DFT results

Within HISS, Cs4GeS6Si [#8] (remark: doubtful: it includes the strain energy of another functional's geometry) is found to have an energy of mixing from Cs2SiS3 and Cs2GeS3 in the C2/m structure of 0.558 meV/atom.